Experiment gives Tl3SbS3 (R3m) a band gap of 1.8 eV. HSE06 gives Tl3SbS3 in R3m a theoretical minimum vertical gap between the valence and conduction bands of 1.94 eV and a theoretical Eg (with SOC) of 1.59 eV.